According to r²SCAN, a sulfur atom occupying a nitrogen lattice site in GaN (q = +1, C3v) has a mean S–Ga distance (defect S to 4 Ga neighbours) of 2.250 angstrom and a total magnetic moment (spin contribution) of 0 μ_B. At the r2SCAN+rVV10 level, P on Se's site beside P on Se's site in the same plane in free-standing monolayer 2H-WSe2 (remark: not checked against measurements) shows a formation energy when neutral (from black P and solid Se) of 2.92 eV. According to r2SCAN on r2SCAN+rVV10 geometries, 2H-MoS2 (P63/mmc) with Sb on 2.08% of the S sites (7.7×10²⁰ cm⁻³) (bulk layered crystal, periodic array of neutral dopants, at the undoped r2SCAN+rVV10 lattice, no spin-orbit coupling) (remark: not checked against measurements) has a separation of the K conduction valley above the conduction band edge in the pristine host of 0.064 eV and a change on doping in the energy of the conduction valley at K relative to the band edge of 0.049 eV. According to r²SCAN, an O vacancy in amorphous In-Mg oxide (In:Mg = 5:1) (mean over sites, Fermi level at the conduction band minimum, against ½O2) (remark: a learned potential made the glass; not checked against measurements; some of its traps are shallow in r2SCAN, and may ionise in a larger cell) has a formation energy in charge state 0 of 3.53 eV. According to ωB97M-V/SMD//B3LYP-D4, the aqueous cleavage of the Ge-Ge bond of Ge(GeH3)3-GeH3 (a cluster model of germanium) by HF with H3O⁺ (3 further explicit waters, etchant at 1 mol/L, its parts already together, dissociative path) (remark: this method missed its lab check) has an electronic energy of the entrance-channel complex relative to the separated-reactant asymptote of -30.9 kJ/mol, an electronic energy of the first transition state relative to the separated reactants (Ge-Ge breaks and 2 H transfers) of 122.1 kJ/mol, an electronic energy of the intermediate relative to the separated reactants (with the bond broken and nothing in its place) of 68.8 kJ/mol, an electronic energy of the second transition state relative to the separated reactants (Ge-F forms and 2 H transfers) of 69.8 kJ/mol and an electronic energy ΔE of the product complex referenced to the free reactants of -20.4 kJ/mol. According to GGA-PBEsol, zinc-blende-type AlN alloyed with Sr and Ge at cation fractions of 12.5% and 12.5%, respectively (0 GPa, Al36Sr6Ge6N48 quasirandom supercell, single configuration) (remark: not checked against measurements) has an a lattice parameter of 4.520 angstrom. At the GGA-PBEsol level, interstitial Cr in 4H-SiC in P63mc (in the lowest form on its migration path) (remark: not checked against measurements) shows a trace of the relaxation volume tensor for q = +1, EF at the VBM of 7.3 Å³ and a relaxation volume in charge state +1 with the Fermi level at the conduction band minimum of 7.5 Å³. According to r2SCAN+rVV10, the reaction O-SbBr2* + H2O → O-SbBr(OH)* + HBr (co-reactant's ligand exchange; following O-H* + SbBr3 → O-SbBr2* + HBr; the grafted Sb is bonded to one O of the surface) on silanol-terminated SiO2(101) in the α-cristobalite structure, αOH = 4.9 OH/nm² (single silanols only) (surface cell area 1.63 nm²) has a Bader charge of the reacting Sb atom at the transition state of 1.84 e and a Bader charge of the reacting Br atom at the transition state of -0.35 e. According to r²SCAN, the fluorine interstitial in bixbyite In2O3 (charge 0, C1 symmetry, local vibrational mode: the highest of 2, mostly of atoms other than the defect's F) has a normalized kinetic energy distribution (KED) weight in the mode for a neighboring O atom 2.47 Å away from the defect's F of 0.63, a kinetic energy fraction of the mode localized on an O atom near the defect of 0.10 and a fraction of the mode's kinetic energy localized on the defect's F atom of 0.06. At the transition-state theory with Eckart tunneling on ωB97M-V//ωB97X-D3(BJ) (ωB97X-V for some structures) level, the gas-phase reaction MoOCl4 + Si(OCH3)(OSiH3)3 → Mo(OSi(OSiH3)3)(CH3O)Cl4 (second reactant: a molecular model of a methoxy group; surface modeled: silica) (remark: not checked against measurements) shows a log10 of the reaction efficiency k/k_coll at 100 °C in the high-pressure limit of -17.8, a log10 of the reaction efficiency k/k_coll at 200 °C in the high-pressure limit of -15.7, a log10 of the reaction efficiency k/k_coll at 300 °C in the high-pressure limit of -14.3 and a log10 of the reaction efficiency k/k_coll at 400 °C in the high-pressure limit of -13.3. According to RPBE on rescaled r2SCAN geometries, one Br atom captured by the Al monovacancy in cubic Ni3Al in Pm-3m, #221 (bromine with 12 Ni in its first coordination shell) (remark: not checked against measurements; run without spin, though r2SCAN would give the crystal moments; the small cell strains the interstitial, raising its energy) has an interstitial Br–vacancy binding energy without zero-point correction (positive = attractive) of 4.78 eV and a zero-point-corrected vacancy binding energy E_bind of interstitial Br (ZPE from r2SCAN, positive when binding is favorable) of 4.82 eV. According to ωB97M-V//ωB97X-D3(BJ), the reactant complex of the gas-phase oxidative addition MoCl4 + Cl2 → MoCl6 (triplet) (remark: not checked against measurements) has a relative enthalpy ΔH at 298 K (isolated reactants taken as zero) of -13.7 kJ/mol. According to HSE, the complex formed by a magnesium atom occupying an aluminum lattice site and a nitrogen atom occupying an oxygen lattice site in rhombohedral LaAlO3 in R-3c, #167 (ground-state structure at each charge state q) (remark: rough, as the host's stress is far from linear; not checked against measurements) has a lowest principal value of the elastic dipole tensor for q = +4, EF = E_VBM (positive = expansive) of 13.2 eV, an intermediate principal value of the force dipole tensor (elastic dipole, positive for dilation of the crystal) in the +4 charge state, EF at the valence band top of 29.1 eV and a highest elastic dipole principal value for the defect with charge +4, Fermi level at the top of the valence band (expansion positive) of 41.2 eV. According to PBEsol on r2SCAN geometries, Pt on N's site in MoN in Pnma (rich limits set by the pure elements or spontaneous vacancies, ignoring other compounds) (remark: not checked against measurements; the perfect host can distort, which makes this less sure) has a defect formation energy of dissolved Pt, Mo-rich chemical potentials, bulk Pt reference of 4.84 eV and a defect formation energy of dissolved Pt, N-rich chemical potentials, bulk Pt reference of 5.91 eV. According to PBEsol on r2SCAN geometries, Ir on Pd's site in Pd2Si in P-62m (the lowest of the inequivalent sites, rich limits set by the pure elements or spontaneous vacancies, ignoring other compounds) (remark: not checked against measurements) has a defect formation energy of dissolved Ir, Pd-rich chemical potentials, bulk Ir reference of 0.43 eV and a defect formation energy of dissolved Ir, Si-rich chemical potentials, bulk Ir reference of -0.72 eV. At the PBEsol at r2SCAN's lattice level, the complex formed by a nitrogen atom occupying an oxygen lattice site and an yttrium atom occupying a zirconium lattice site in monoclinic ZrO2 (charge +4, at a 3-fold site of O, C1 symmetry, local vibrational mode: the 3rd highest of 3) (remark: its lab check passed, but had no case like this; the structure may be metastable in r2SCAN) shows a harmonic wavenumber ν̃ of 874 cm⁻¹.